DFT results

the reaction Ru(CH3)Cp(CO)2* + O* → Ru(CH3)Cp(CO)* + CO2* on Ru(0001) was studied in harmonic transition-state theory on RPBE//rev-vdW-DF2 (remark: a lower path, on which other bonds change too, may exist), where its log10 of the forward reaction rate per site in s⁻¹ at unit coverages and 200 °C equals -6.6, its log10 of the forward reaction rate per site in s⁻¹ at unit coverages and 300 °C equals -3.3, its log10 of the forward reaction rate per site in s⁻¹ at unit coverages and 400 °C equals -0.9 and its lg(k_rev/s⁻¹) at 300 °C, site-normalised, unit coverages equals 2.4. Within harmonic transition-state theory on RPBE//rev-vdW-DF2, the reaction H2* → 2 H* on Mo(110) precovered with 1.1 PhEt per nm² (1.75 nm² cell, PhEt: ethylbenzene) (remark: it may split as it lands) is found to have a log10(kf/s⁻¹) at 200 °C of 12.7, a log10(kf/s⁻¹) at 300 °C of 12.8 and a log10(kf/s⁻¹) at 400 °C of 12.8.